DFT results

fully dehydroxylated, siloxane-bridged α-quartz SiO2(0001) following uptake of 3.5 HCl/nm² on the clean surface, reaction HCl(g) → HCl(surface, split or whole), 1.44 nm² supercell by HSE06//r2SCAN+rVV10 (remark: not checked against measurements; a rebuilt layer, which a real surface needn't reach) -> ΔEr averaged over the coverage interval starting at 2.8 nm⁻² and ending at this coverage -0.24 eV
initially bare tetragonal SrTiO3(001), TiO2-ended, after replacing 5.0 O per nm² by S, reaction O(surface) + H2S(g) → S(surface) + H2O(g), 1.21 nm² supercell by r2SCAN+rVV10 (remark: not checked against measurements; a rebuilt layer, which a real surface needn't reach) -> average ΔE of reaction over the coverage range from zero to the present coverage 0.01 eV, ΔEr averaged over the coverage interval starting at 2.5 nm⁻² and ending at this coverage 0.21 eV
initially bare Rh(111), after adsorbing 1.3 O per nm², reaction O(g) → O(surface), 0.75 nm² cell by r2SCAN+rVV10 (remark: this method missed its lab check; its electronic state is in doubt; r2SCAN+rVV10's magnetism here may be an artefact) -> average ΔE of reaction over the coverage range from zero to the present coverage -5.11 eV
initially unpassivated tungsten (110) surface with sulfur adsorbed to an areal density of 10.6 atoms/nm², reaction S(g) → S(surface), 0.85 nm² supercell by RPBE//r2SCAN+rVV10 (remark: r2SCAN+rVV10 missed its lab check) -> average ΔE of reaction over the coverage range from zero to the present coverage -4.94 eV
hydroxylated monoclinic HfO2 (001) slab, 7.6 bridging OH per nm², 1.9 OH per nm² replaced by Br, reaction OH(surface) + 1/2 Br2(g) → Br(surface) + 1/2 O2(g) + 1/2 H2(g), 1.05 nm² supercell by HSE06//r2SCAN+rVV10 (remark: not checked against measurements) -> average ΔE of reaction over the coverage range from zero to the present coverage 1.96 eV
initially unpassivated molybdenum (211) surface with sulfur adsorbed to an areal density of 2.1 atoms/nm², reaction H2S(g) → S(surface) + H2(g), 0.97 nm² supercell by r2SCAN+rVV10 (remark: this method missed its lab check; r2SCAN+rVV10's magnetism here may be an artefact) -> average ΔE of reaction over the coverage range from zero to the present coverage -2.98 eV
GaN(10-10) with one NH2 on each top Ga and one H on each top N, after 4.1 NH2 per nm² are replaced by F, reaction NH2(surface) + HF(g) → F(surface) + NH3(g), 0.99 nm² supercell by r2SCAN+rVV10 (remark: not checked against measurements) -> average ΔE of reaction over the coverage range from zero to the present coverage -0.87 eV, ΔEr averaged over the coverage interval starting at 2.0 nm⁻² and ending at this coverage -0.76 eV
a-Si3N4 with mixed NH2/NH termination (restructured, 1.7 NH2 groups/nm² exchanged for Br), reaction NH2(surface) + HBr(g) → Br(surface) + NH3(g), 1.16 nm² supercell by rev-vdW-DF2//r2SCAN+rVV10 (remark: not checked against measurements; its edge-sharing tetrahedra may be unusually reactive; one patch of a glass that a learned potential made; the starting surface has a lower form) -> ΔEr averaged over the coverage interval starting at 0.9 nm⁻² and ending at this coverage -0.34 eV
H-terminated diamond(100)-(2×1), one H per dimer atom, after adsorption of 1.0 HF per nm², reaction HF(g) → HF(surface, split or whole), 1.01 nm² supercell by r2SCAN+rVV10 (remark: this method missed its lab check on metals; a rebuilt layer, which a real surface needn't reach) -> average ΔE of reaction over the coverage range from zero to the present coverage 0.98 eV
29.8 O/nm² adsorbed on the initially bare 4H-SiC (11-20) surface, reaction H2O(g) → O(surface) + H2(g), 1.07 nm² supercell by rev-vdW-DF2//r2SCAN+rVV10 (remark: r2SCAN+rVV10 missed its lab check on metals; a rebuilt layer, which a real surface needn't reach) -> average ΔE of reaction over the coverage range from zero to the present coverage -0.96 eV
initially bare Si0.5Ge0.5(100)-p(2×2) with buckled dimers after adsorption of 1.6 Cl per nm², reaction 1/2 Cl2(g) → Cl(surface), 1.23 nm² supercell by rev-vdW-DF2//r2SCAN+rVV10 (remark: r2SCAN+rVV10 missed its lab check on metals; one random arrangement of the alloy) -> average ΔE of reaction over the coverage range from zero to the present coverage -2.33 eV
restructured clean m-ZrO2(001) after adsorption of 5.6 HBr molecules per nm², reaction HBr(g) → HBr(surface, split or whole), 1.07 nm² supercell by RPBE//r2SCAN+rVV10 (remark: not checked against measurements; a rebuilt layer, which a real surface needn't reach) -> average ΔE of reaction over the coverage range from zero to the present coverage -0.60 eV, ΔEr averaged over the coverage interval starting at 2.8 nm⁻² and ending at this coverage -0.05 eV
initially bare amorphous Al2O3 surface after substitution of 2 Cl for each of 5.4 O atoms per nm², reaction O(surface) + 2 HCl(g) → 2 Cl(surface) + H2O(g), 1.11 nm² supercell by rev-vdW-DF2//r2SCAN+rVV10 (remark: not checked against measurements; a rebuilt layer, which a real surface needn't reach; one patch of a glass that a learned potential made) -> ΔEr averaged over the coverage interval starting at 2.7 nm⁻² and ending at this coverage -0.22 eV
Si(111)–OH (one OH per topmost Si) after F substitution at 7.8 sites per nm², reaction OH(surface) + 1/2 F2(g) → F(surface) + 1/2 O2(g) + 1/2 H2(g), 1.15 nm² supercell by rev-vdW-DF2//r2SCAN+rVV10 (remark: r2SCAN+rVV10 missed its lab check on metals) -> average ΔE of reaction over the coverage range from zero to the present coverage -0.56 eV
Cl-passivated Ge(111), one Cl per top Ge, with 1.6 nm⁻² O added by adsorption, reaction H2O(g) → O(surface) + H2(g), 1.25 nm² supercell by r2SCAN+rVV10 (remark: this method missed its lab check on metals; a rebuilt layer, which a real surface needn't reach) -> average ΔE of reaction over the coverage range from zero to the present coverage 0.59 eV
I/InP(110) with 5.4 I atoms nm⁻² adsorbed on the originally clean surface, reaction I(g) → I(surface), 1.47 nm² supercell by RPBE//r2SCAN+rVV10 (remark: r2SCAN+rVV10 missed its lab check on metals; a rebuilt layer, which a real surface needn't reach) -> average ΔE of reaction over the coverage range from zero to the present coverage -1.86 eV
hexagonal La2O3(0001) + 0.8 HBr/nm² (adsorbed on the bare surface), reaction HBr(g) → HBr(surface, split or whole), 1.20 nm² supercell by rev-vdW-DF2//r2SCAN+rVV10 (remark: not checked against measurements) -> average ΔE of reaction over the coverage range from zero to the present coverage -1.78 eV
initially unpassivated niobium (110) surface with hydrogen adsorbed to an areal density of 19.6 atoms/nm², reaction 1/2 H2(g) → H(surface), 0.92 nm² supercell by rev-vdW-DF2//r2SCAN+rVV10 (remark: r2SCAN+rVV10 missed its lab check) -> average ΔE of reaction over the coverage range from zero to the present coverage -0.76 eV, ΔEr averaged over the coverage interval starting at 13.0 nm⁻² and ending at this coverage -0.44 eV
AlN(0001), with three F for every four top Al atoms, after replacing 2.0 N per nm² by 3 F each, reaction N(surface) + 3/2 F2(g) → 3 F(surface) + 1/2 N2(g), 1.00 nm² supercell by r2SCAN+rVV10 (remark: not checked against measurements; a rebuilt layer, which a real surface needn't reach; the polar slab has an unscreened field) -> average ΔE of reaction over the coverage range from zero to the present coverage -12.15 eV
reconstructed, F-bearing fluorinated wurtzite ZnO(10-10) surface with 1.5 HF/nm² adsorbed, reaction HF(g) → HF(surface, split or whole), 1.34 nm² supercell by RPBE//r2SCAN+rVV10 (remark: not checked against measurements; a rebuilt layer, which a real surface needn't reach) -> average ΔE of reaction over the coverage range from zero to the present coverage -0.23 eV, ΔEr averaged over the coverage interval starting at 0.7 nm⁻² and ending at this coverage -0.19 eV
initially bare CoSi2(111), ending in a Si-Co-Si trilayer, after adsorbing 8.2 S per nm², reaction H2S(g) → S(surface) + H2(g), 1.10 nm² cell by r2SCAN+rVV10 (remark: not checked against measurements; a rebuilt layer, which a real surface needn't reach) -> average ΔE of reaction over the coverage range from zero to the present coverage -1.31 eV
initially unpassivated palladium (111) surface with chlorine adsorbed to an areal density of 11.4 atoms/nm², reaction HCl(g) → Cl(surface) + 1/2 H2(g), 0.79 nm² supercell by RPBE//r2SCAN+rVV10 (remark: r2SCAN+rVV10 missed its lab check; a rebuilt layer, which a real surface needn't reach; its electronic state is in doubt; r2SCAN+rVV10's magnetism here may be an artefact) -> average ΔE of reaction over the coverage range from zero to the present coverage 0.10 eV
initially unpassivated tantalum (110) surface with chlorine adsorbed to an areal density of 4.3 atoms/nm², reaction Cl(g) → Cl(surface), 0.92 nm² supercell by RPBE//r2SCAN+rVV10 (remark: r2SCAN+rVV10 missed its lab check) -> average ΔE of reaction over the coverage range from zero to the present coverage -4.17 eV
H-covered cubic TaN(100) at a coverage of 1.3 H atoms/nm², starting from the clean surface, reaction 1/2 H2(g) → H(surface), 0.77 nm² supercell by rev-vdW-DF2//r2SCAN+rVV10 (remark: not checked against measurements; the starting surface has a lower form) -> average ΔE of reaction over the coverage range from zero to the present coverage -0.34 eV